First-principles data

Experimentally, Ba2TiO4 (P21/c) has a formation enthalpy of -2243 kJ/mol (298 K). When Ba2TiO4 in No. 14 is calculated with LAK, the ΔEf is -3.31 eV per atom. We ran revPBE+D3 on ZrSe3 in P21/m and found that its ΔEf is -1.10 eV per atom.